DFT results

r2SCAN predicts that trigonal Er₂O₂(CN₂) [P3̄m1] has a phonon cut-off frequency ν_max of 2236 cm^-1, a highest zone-centre LO frequency of 2236 cm^-1, an arithmetic mean of the phonon frequencies of 458 cm^-1, a Θ_D from the first moment of the phonon DOS of 878 K, a widest gap in the phonon density of states of 718 cm^-1 and a zero-point vibrational energy of 85.1 meV atom⁻¹. r2SCAN gives triclinic Na₆Be₈O₁₁ [P1̄] a phonon cut-off frequency ν_max of 1161 cm^-1, a highest zone-centre LO frequency of 1161 cm^-1, an arithmetic mean of the phonon frequencies of 476 cm^-1, a Θ_D from the first moment of the phonon DOS of 912 K, a widest gap in the phonon density of states of 10 cm^-1 and a zero-point vibrational energy of 88.5 meV atom⁻¹. r2SCAN gives AgBS2 [P21] a phonon cut-off frequency ν_max of 919 cm^-1, a highest zone-centre LO frequency of 919 cm^-1, an arithmetic mean of the phonon frequencies of 304 cm^-1, a Θ_D from the first moment of the phonon DOS of 584 K, a widest gap in the phonon density of states of 224 cm^-1 and a zero-point vibrational energy of 56.6 meV atom⁻¹. r2SCAN+rVV10 predicts that orthorhombic Sc₃SbTe₂ [Immm] has a phonon cut-off frequency ν_max of 227 cm^-1, an arithmetic mean of the phonon frequencies of 139 cm^-1, a Θ_D from the first moment of the phonon DOS of 266 K, a widest gap in the phonon density of states of 0 cm^-1, a zero-point vibrational energy of 25.8 meV atom⁻¹ and a constant-volume specific heat capacity at 298 K of 0.280 J/g·K. r2SCAN predicts that monoclinic AgCu₃F₆ [C2/m] (remark: may be too low, without LO-TO splitting) has a phonon cut-off frequency ν_max of 487 cm^-1. r2SCAN gives monoclinic BeAs₂ [P2₁/c] a phonon cut-off frequency ν_max of 593 cm^-1, a highest zone-centre LO frequency of 593 cm^-1, an arithmetic mean of the phonon frequencies of 290 cm^-1, a Θ_D from the first moment of the phonon DOS of 556 K, a widest gap in the phonon density of states of 185 cm^-1 and a zero-point vibrational energy of 53.9 meV atom⁻¹. r2SCAN predicts that tetragonal ZnIn₂GeN₄ [I4̄2m] has a phonon cut-off frequency ν_max of 717 cm^-1, a highest zone-centre LO frequency of 715 cm^-1, an arithmetic mean of the phonon frequencies of 369 cm^-1, a Θ_D from the first moment of the phonon DOS of 708 K, a widest gap in the phonon density of states of 113 cm^-1 and a zero-point vibrational energy of 68.7 meV atom⁻¹. r2SCAN+U gives trigonal GaAlVF₆ [P312] a phonon cut-off frequency ν_max of 643 cm^-1, a highest zone-centre LO frequency of 643 cm^-1, an arithmetic mean of the phonon frequencies of 293 cm^-1, a Θ_D from the first moment of the phonon DOS of 561 K, a widest gap in the phonon density of states of 58 cm^-1 and a zero-point vibrational energy of 54.4 meV atom⁻¹. r2SCAN predicts that Bi2W3O10(TeO3)2 [C2/c] has a phonon cut-off frequency ν_max of 973 cm^-1, an arithmetic mean of the phonon frequencies of 356 cm^-1, a Θ_D from the first moment of the phonon DOS of 682 K, a widest gap in the phonon density of states of 26 cm^-1, a zero-point vibrational energy of 66.2 meV atom⁻¹ and a constant-volume specific heat capacity at 298 K of 0.295 J/g·K. r2SCAN+U gives monoclinic FeNbO₄ [P2/c] a phonon cut-off frequency ν_max of 822 cm^-1, an arithmetic mean of the phonon frequencies of 376 cm^-1, a Θ_D from the first moment of the phonon DOS of 721 K, a widest gap in the phonon density of states of 0 cm^-1, a zero-point vibrational energy of 69.9 meV atom⁻¹ and a constant-volume specific heat capacity at 298 K of 0.529 J/g·K. r2SCAN gives monoclinic Ca₂LaTaO₆ [Pc] a phonon cut-off frequency ν_max of 758 cm^-1, a highest zone-centre LO frequency of 755 cm^-1, an arithmetic mean of the phonon frequencies of 314 cm^-1, a Θ_D from the first moment of the phonon DOS of 602 K, a widest gap in the phonon density of states of 69 cm^-1 and a zero-point vibrational energy of 58.4 meV atom⁻¹. r2SCAN predicts that triclinic Y₃AuO₆ [P1̄] has a phonon cut-off frequency ν_max of 686 cm^-1, a highest zone-centre LO frequency of 686 cm^-1, an arithmetic mean of the phonon frequencies of 326 cm^-1, a Θ_D from the first moment of the phonon DOS of 626 K, a widest gap in the phonon density of states of 0 cm^-1 and a zero-point vibrational energy of 60.7 meV atom⁻¹. r2SCAN gives orthorhombic Sc₂Se₃ [Immm] a phonon cut-off frequency ν_max of 312 cm^-1, a highest zone-centre LO frequency of 312 cm^-1, an arithmetic mean of the phonon frequencies of 161 cm^-1, a Θ_D from the first moment of the phonon DOS of 310 K, a widest gap in the phonon density of states of 0 cm^-1 and a zero-point vibrational energy of 30.0 meV atom⁻¹. r2SCAN predicts that rhombohedral Rb₂Cd(CO₃)₂ [R3̄m] has a phonon cut-off frequency ν_max of 1528 cm^-1, a highest zone-centre LO frequency of 1528 cm^-1, an arithmetic mean of the phonon frequencies of 463 cm^-1, a Θ_D from the first moment of the phonon DOS of 889 K, a widest gap in the phonon density of states of 370 cm^-1 and a zero-point vibrational energy of 86.2 meV atom⁻¹. r2SCAN+U predicts that monoclinic NiTi₂O₅ [C2/c] has a phonon cut-off frequency ν_max of 868 cm^-1, a highest zone-centre LO frequency of 861 cm^-1, an arithmetic mean of the phonon frequencies of 384 cm^-1, a Θ_D from the first moment of the phonon DOS of 737 K, a widest gap in the phonon density of states of 0 cm^-1 and a zero-point vibrational energy of 71.5 meV atom⁻¹. r2SCAN predicts that orthorhombic TlCuHfSe₃ [Cmcm] has a phonon cut-off frequency ν_max of 221 cm^-1, a highest zone-centre LO frequency of 220 cm^-1, an arithmetic mean of the phonon frequencies of 116 cm^-1, a Θ_D from the first moment of the phonon DOS of 223 K, a widest gap in the phonon density of states of 0 cm^-1 and a zero-point vibrational energy of 21.7 meV atom⁻¹. r2SCAN+rVV10 predicts that Ba4OCl6 [P63mc] has a phonon cut-off frequency ν_max of 374 cm^-1, a highest zone-centre LO frequency of 374 cm^-1, an arithmetic mean of the phonon frequencies of 139 cm^-1, a Θ_D from the first moment of the phonon DOS of 266 K, a widest gap in the phonon density of states of 95 cm^-1 and a zero-point vibrational energy of 25.8 meV atom⁻¹. r2SCAN predicts that monoclinic Ca₇Mg₂N₆ [C2/m] has a phonon cut-off frequency ν_max of 569 cm^-1, a highest zone-centre LO frequency of 569 cm^-1, an arithmetic mean of the phonon frequencies of 292 cm^-1, a Θ_D from the first moment of the phonon DOS of 560 K, a widest gap in the phonon density of states of 0 cm^-1 and a zero-point vibrational energy of 54.3 meV atom⁻¹. r2SCAN predicts that Ba2HfSnO6 [Fm-3m] has a phonon cut-off frequency ν_max of 784 cm^-1, an arithmetic mean of the phonon frequencies of 293 cm^-1, a Θ_D from the first moment of the phonon DOS of 563 K, a widest gap in the phonon density of states of 91 cm^-1, a zero-point vibrational energy of 54.6 meV atom⁻¹ and a constant-volume specific heat capacity at 298 K of 0.307 J/g·K. r2SCAN+rVV10 predicts that hexagonal Sb₂Si₃O₉ [P6₃/m] has a phonon cut-off frequency ν_max of 1126 cm^-1, a highest zone-centre LO frequency of 1126 cm^-1, an arithmetic mean of the phonon frequencies of 471 cm^-1, a Θ_D from the first moment of the phonon DOS of 903 K, a widest gap in the phonon density of states of 150 cm^-1 and a zero-point vibrational energy of 87.5 meV atom⁻¹. r2SCAN+rVV10 gives tetragonal MgInGaSe₄ [I4̄] a phonon cut-off frequency ν_max of 312 cm^-1, a highest zone-centre LO frequency of 312 cm^-1, an arithmetic mean of the phonon frequencies of 161 cm^-1, a Θ_D from the first moment of the phonon DOS of 310 K, a widest gap in the phonon density of states of 15 cm^-1 and a zero-point vibrational energy of 30.0 meV atom⁻¹. r2SCAN predicts that monoclinic Li₂ZnGeS₄ [Pc] has a phonon cut-off frequency ν_max of 446 cm^-1, a highest zone-centre LO frequency of 446 cm^-1, an arithmetic mean of the phonon frequencies of 252 cm^-1, a Θ_D from the first moment of the phonon DOS of 484 K, a widest gap in the phonon density of states of 34 cm^-1 and a zero-point vibrational energy of 46.9 meV atom⁻¹. r2SCAN predicts that corundum-type Mg₄Ta₂O₉ has a phonon cut-off frequency ν_max of 818 cm^-1, an arithmetic mean of the phonon frequencies of 391 cm^-1, a Θ_D from the first moment of the phonon DOS of 750 K, a widest gap in the phonon density of states of 32 cm^-1, a zero-point vibrational energy of 72.7 meV atom⁻¹ and a constant-volume specific heat capacity at 298 K of 0.457 J/g·K. r2SCAN+rVV10 gives rhombohedral YBiTe₃ [R3m] a phonon cut-off frequency ν_max of 194 cm^-1, a highest zone-centre LO frequency of 194 cm^-1, an arithmetic mean of the phonon frequencies of 98 cm^-1, a Θ_D from the first moment of the phonon DOS of 188 K, a widest gap in the phonon density of states of 0 cm^-1 and a zero-point vibrational energy of 18.2 meV atom⁻¹.